DFT results

Q: What does DFT (r2SCAN) give for Mg5Zn4 [C2/m]?
A: The nearest neighbours (Zn–Zn) is 2.44 Å and the nearest neighbours (Mg–Zn) is 2.65 Å.

Task: estimate the r²SCAN+rVV10 result for monoclinic calcium lanthanum iodide (CaLa₂I₆) [No. 12].
Answer: nearest neighbours (Ca–I) 3.11 Å and nearest neighbours (La–I) 3.26 Å

Task: estimate the DFT (r2SCAN) result for hexagonal Sc₄AlN₂S [No. 187].
Answer: nearest neighbours (Sc–N) 2.24 Å, nearest neighbours (Sc–S) 2.60 Å and nearest neighbours (Sc–Al) 3.02 Å

Q: What does DFT (r2SCAN) give for rhombohedral rhodium hafnium sulfide (RhHf₃S₆) [No. 148]?
A: The nearest neighbours (Rh–S) is 2.50 Å and the nearest neighbours (Hf–S) is 2.53 Å.

Task: estimate the DFT (r2SCAN) result for monoclinic strontium cerium plutonium nitride (Sr₃CePu₂N₆) [No. 12].
Answer: nearest neighbours (Pu–N) 2.39 Å, nearest neighbours (Ce–N) 2.42 Å and nearest neighbours (Sr–N) 2.68 Å

Q: What does r²SCAN+U give for orthorhombic rubidium uranium bromide (Rb₂UBr₅) [No. 62]?
A: The nearest neighbours (U–Br) is 2.96 Å and the nearest neighbours (Rb–Br) is 3.44 Å.

Task: estimate the DFT (r2SCAN) result for Sr3Rh4Sb4 [I-43m].
Answer: nearest neighbours (Rh–Sb) 2.54 Å and nearest neighbours (Sr–Sb) 3.33 Å

Task: estimate the r²SCAN+rVV10 result for C20H18Br2O4 [P-1].
Answer: nearest neighbours (C–H) 1.08 Å, nearest neighbours (C–O) 1.22 Å, nearest neighbours (C–C) 1.36 Å and nearest neighbours (C–Br) 2.00 Å